First-principles data

HSE06 run on In dangling bond (backed by two P and one O) with Si in place of the In near the interface of Al2O3 on In-terminated InP(001), in InP, 0.3 Å from the lower cation-terminated InP(001)/Al₂O₃ interface (no. 2) (remark: one site in one model; one charge is only metastable; the defect moves or rebonds away from this site; this method missed its lab check) finished: transition level above valence band of InP (+1/-2) = 2.06 eV, transition level above valence band of InP (-1/-2) = 1.89 eV